Calculations on orthorhombic Ti<sub>2</sub>SiGeO<sub>8</sub> in Imm2, #44 with SevenNet-0+D3(BJ) (machine-learned potential) yield a Hill shear modulus of 115.1 GPa, an aggregate Young's modulus Y (VRH) of 297.3 GPa, a ν<sub>VRH</sub> of 0.291, a longitudinal acoustic velocity (polycrystalline average) of 9.141 km s⁻¹, a shear sound speed (polycrystalline) of 4.960 km s⁻¹ and a Θ<sub>D</sub> (elastic) of 775.4 K.